DFT results

the reaction HCOOH* → HCOO* + H* on Mo(110) precovered with 7.1 F per nm², 1.12 nm² cell / RPBE//rev-vdW-DF2 (remark: the layer rearranges into a higher form than its reference, and a lower one may exist; any barrier to entering the layer is left out; further bonds break past the saddle) / energy of the transition state relative to the gas-phase reactant 0.79 eV